formula & space group & system & method & crystal density [g cm⁻³] & cohesive energy per atom [eV/atom] & density of states at the Fermi level [per eV per atom] \\
\hline
rhombohedral Mo8B16H & R3m, no. 160 & no spin & DFT-r2SCAN & 7.09 & 6.25 & 0.266 \\